Calculated properties

Nb10Ge6P in P-31m by r2SCAN => electrons per atom (filled shells, Nb 4d) 4.3, band centre from the Fermi level (filled shells, Nb 4d) -2.76 eV, electrons per atom (filled shells, Ge 4s) 1.2, band centre from the Fermi level (filled shells, Ge 4s) -9.77 eV, electrons per atom (filled shells, Ge 4p) 2.8, band centre from the Fermi level (filled shells, Ge 4p) -3.80 eV
Sc2ZrCo in Cmcm by r2SCAN => electrons per atom (filled shells, Sc 3d) 1.8, band centre from the Fermi level (filled shells, Sc 3d) -1.40 eV, electrons per atom (filled shells, Zr 4d) 3.3, band centre from the Fermi level (filled shells, Zr 4d) -1.57 eV, electrons per atom (filled shells, Co 3d) 8.0, band centre from the Fermi level (filled shells, Co 3d) -1.88 eV
Ba2Ir2ZnSn3 in Cm by r2SCAN => electrons per atom (filled shells, Ba 5p) 6.0, band centre from the Fermi level (filled shells, Ba 5p) -13.91 eV, electrons per atom (filled shells, Ir 5d) 8.4, band centre from the Fermi level (filled shells, Ir 5d) -2.36 eV, electrons per atom (filled shells, Zn 3d) 10, band centre from the Fermi level (filled shells, Zn 3d) -7.26 eV
Ra5SiI5 in C2/m by r²SCAN+rVV10 => electrons per atom (filled shells, Si 3p) 4.4, band centre from the Fermi level (filled shells, Si 3p) -1.30 eV, electrons per atom (filled shells, I 5p) 5.7, band centre from the Fermi level (filled shells, I 5p) -5.23 eV
Li3ErSb2 in P-3m1 by r2SCAN => electrons per atom (filled shells, Er 5d) 2.0, electrons per atom (filled shells, Sb 5s) 1.6, band centre from the Fermi level (filled shells, Sb 5s) -9.59 eV, electrons per atom (filled shells, Sb 5p) 4.4, band centre from the Fermi level (filled shells, Sb 5p) -2.72 eV
Cu3Mn3Te8 in R-3m by r2SCAN => electrons per atom (filled shells, Te 5p) 4.5, band centre from the Fermi level (filled shells, Te 5p) -3.02 eV
CaBiGaB2O7 in Cmm2 by r2SCAN => electrons per atom (filled shells, Bi 6s) 1.9, band centre from the valence band top (filled shells, Bi 6s) -7.96 eV, electrons per atom (filled shells, Bi 6p) 1.3, band centre from the valence band top (filled shells, Bi 6p) -3.82 eV, electrons per atom (filled shells, Ga 4s) 0.5, band centre from the valence band top (filled shells, Ga 4s) -6.48 eV
NaCd2Zn2P3 in R-3m by r2SCAN => electrons per atom (filled shells, Cd 4d) 10, band centre from the valence band top (filled shells, Cd 4d) -9.01 eV, electrons per atom (filled shells, Zn 3d) 10, band centre from the valence band top (filled shells, Zn 3d) -7.66 eV, electrons per atom (filled shells, P 3p) 4.7, band centre from the valence band top (filled shells, P 3p) -2.96 eV
Ba3AsP in Cmmm by r²SCAN+rVV10 => electrons per atom (filled shells, P 3p) 5.0, band centre from the valence band top (filled shells, P 3p) -1.30 eV
Nb2BSb in P6_3/mmc by r2SCAN => electrons per atom (filled shells, Sb 5p) 3.3, band centre from the Fermi level (filled shells, Sb 5p) -3.58 eV
double perovskite Ba2DyNbO6 by r2SCAN => electrons per atom (filled shells, Ba 5p) 5.9, band centre from the valence band top (filled shells, Ba 5p) -10.82 eV, electrons per atom (filled shells, Dy 5d) 1.4, band centre from the valence band top (filled shells, Dy 5d) -2.39 eV, electrons per atom (filled shells, Nb 4d) 2.6, band centre from the valence band top (filled shells, Nb 4d) -3.21 eV
Rb6Hg3F14 in P3 by r2SCAN => electrons per atom (filled shells, Rb 4p) 6.0, band centre from the valence band top (filled shells, Rb 4p) -7.37 eV, electrons per atom (filled shells, Hg 5d) 9.7, band centre from the valence band top (filled shells, Hg 5d) -4.24 eV, electrons per atom (filled shells, F 2p) 5.7, band centre from the valence band top (filled shells, F 2p) -1.62 eV
Zr2CuIn3 in Cm by r2SCAN => electrons per atom (filled shells, In 5p) 2.3, band centre from the Fermi level (filled shells, In 5p) -3.17 eV
NaLaGa4 in P-6m2 by r2SCAN => electrons per atom (filled shells, Ga 4p) 2.1, band centre from the Fermi level (filled shells, Ga 4p) -2.88 eV
Sc5Ag2 in Ibam by r2SCAN => electrons per atom (filled shells, Sc 3d) 1.9, band centre from the Fermi level (filled shells, Sc 3d) -1.16 eV, electrons per atom (filled shells, Ag 4d) 9.7, band centre from the Fermi level (filled shells, Ag 4d) -5.49 eV
Nb2VMo8 in P1 by r2SCAN => electrons per atom (filled shells, Nb 4d) 4.2, band centre from the Fermi level (filled shells, Nb 4d) -2.36 eV, electrons per atom (filled shells, V 3d) 3.8, band centre from the Fermi level (filled shells, V 3d) -1.60 eV, electrons per atom (filled shells, Mo 4d) 5.2, band centre from the Fermi level (filled shells, Mo 4d) -2.61 eV
C14H12MnN2O4S in P-1 by r²SCAN+rVV10 => electrons per atom (filled shells, N 2p) 3.4, band centre from the valence band top (filled shells, N 2p) -5.17 eV, electrons per atom (filled shells, H 1s) 0.7, band centre from the valence band top (filled shells, H 1s) -6.87 eV, electrons per atom (filled shells, Mn 3d) 5.2, band centre from the valence band top (filled shells, Mn 3d) -1.50 eV
MnCr2MoO8 in Cmmm by r²SCAN+U => electrons per atom (filled shells, Mn 3d) 4.8, band centre from the Fermi level (filled shells, Mn 3d) -4.91 eV, electrons per atom (filled shells, Cr 3d) 4.0, band centre from the Fermi level (filled shells, Cr 3d) -2.97 eV, electrons per atom (filled shells, Mo 4d) 3.4, band centre from the Fermi level (filled shells, Mo 4d) -4.66 eV
Sc3RuGe3 in C2/m by r2SCAN => electrons per atom (filled shells, Sc 3d) 1.8, band centre from the Fermi level (filled shells, Sc 3d) -1.78 eV, electrons per atom (filled shells, Ru 4d) 7.5, band centre from the Fermi level (filled shells, Ru 4d) -2.43 eV, electrons per atom (filled shells, Ge 4s) 1.4, band centre from the Fermi level (filled shells, Ge 4s) -9.01 eV
LaAsS in I4/mmm by r2SCAN => electrons per atom (filled shells, La 5d) 1.9, electrons per atom (filled shells, La 4f) 0.2, band centre from the Fermi level (filled shells, La 4f) -1.86 eV, electrons per atom (filled shells, As 4s) 1.7, band centre from the Fermi level (filled shells, As 4s) -10.19 eV, electrons per atom (filled shells, As 4p) 3.4
MgPdZn3 in P21/m by r2SCAN => electrons per atom (filled shells, Pd 4d) 9.6, band centre from the Fermi level (filled shells, Pd 4d) -3.37 eV, electrons per atom (filled shells, Zn 3d) 10, band centre from the Fermi level (filled shells, Zn 3d) -7.69 eV
Li2VWO6 in P1 by r²SCAN+U => electrons per atom (filled shells, V 3d) 2.9, band centre from the valence band top (filled shells, V 3d) -3.75 eV, electrons per atom (filled shells, W 5d) 3.0, band centre from the valence band top (filled shells, W 5d) -5.78 eV, electrons per atom (filled shells, O 2p) 4.9, band centre from the valence band top (filled shells, O 2p) -3.95 eV
Na2SrBiH in P4/mmm by r²SCAN+rVV10 => electrons per atom (filled shells, Bi 6s) 1.8, band centre from the valence band top (filled shells, Bi 6s) -9.93 eV, electrons per atom (filled shells, Bi 6p) 4.8, band centre from the valence band top (filled shells, Bi 6p) -1.40 eV, electrons per atom (filled shells, H 1s) 1.6, band centre from the valence band top (filled shells, H 1s) -4.11 eV
Nb2Te3S in P3m1 by r²SCAN+rVV10 => electrons per atom (filled shells, S 3p) 4.4, band centre from the Fermi level (filled shells, S 3p) -3.78 eV
Na3PbCl6 in R-3 by r²SCAN+rVV10 => electrons per atom (filled shells, Pb 6s) 1.6, band centre from the valence band top (filled shells, Pb 6s) -6.83 eV, electrons per atom (filled shells, Pb 6p) 1.4, electrons per atom (filled shells, Cl 3p) 5.6, band centre from the valence band top (filled shells, Cl 3p) -1.96 eV
La6RuAu2O in P21/c by r2SCAN => electrons per atom (filled shells, La 5d) 2.1, band centre from the Fermi level (filled shells, La 5d) -1.84 eV, electrons per atom (filled shells, La 4f) 0.2, band centre from the Fermi level (filled shells, La 4f) -1.98 eV, electrons per atom (filled shells, Ru 4d) 7.4, band centre from the Fermi level (filled shells, Ru 4d) -2.20 eV
CaRh6GeAs3 in P-6m2 by r2SCAN => electrons per atom (filled shells, Rh 4d) 8.3, band centre from the Fermi level (filled shells, Rh 4d) -2.86 eV, electrons per atom (filled shells, Ge 4s) 1.4, band centre from the Fermi level (filled shells, Ge 4s) -9.85 eV, electrons per atom (filled shells, Ge 4p) 2.7, band centre from the Fermi level (filled shells, Ge 4p) -4.66 eV
Rb2UHfO6 in Fm-3m by r2SCAN => electrons per atom (filled shells, Rb 4p) 5.9, band centre from the valence band top (filled shells, Rb 4p) -8.38 eV, electrons per atom (filled shells, U 6d) 1.7, band centre from the valence band top (filled shells, U 6d) -2.77 eV, electrons per atom (filled shells, U 5f) 2.4, band centre from the valence band top (filled shells, U 5f) -1.75 eV
SrHf4(PO4)6 in R-3 by r2SCAN => electrons per atom (filled shells, Hf 5d) 1.7, band centre from the valence band top (filled shells, Hf 5d) -3.81 eV, electrons per atom (filled shells, P 3p) 1.0, band centre from the valence band top (filled shells, P 3p) -4.95 eV, electrons per atom (filled shells, O 2p) 5.0, band centre from the valence band top (filled shells, O 2p) -2.60 eV
Mg2HfZrRh4 in P4/mmm by r2SCAN => electrons per atom (filled shells, Hf 5d) 2.9, band centre from the Fermi level (filled shells, Hf 5d) -3.19 eV, electrons per atom (filled shells, Zr 4d) 3.0, band centre from the Fermi level (filled shells, Zr 4d) -3.12 eV, electrons per atom (filled shells, Rh 4d) 8.5, band centre from the Fermi level (filled shells, Rh 4d) -3.01 eV
Au4In2SnBi in Fmmm by r2SCAN => electrons per atom (filled shells, Bi 6p) 3.2, band centre from the Fermi level (filled shells, Bi 6p) -3.33 eV
ZrCoCu in Cmcm by r2SCAN => electrons per atom (filled shells, Zr 4d) 3.2, band centre from the Fermi level (filled shells, Zr 4d) -2.24 eV, electrons per atom (filled shells, Co 3d) 8.0, band centre from the Fermi level (filled shells, Co 3d) -1.52 eV, electrons per atom (filled shells, Cu 3d) 9.7, band centre from the Fermi level (filled shells, Cu 3d) -3.29 eV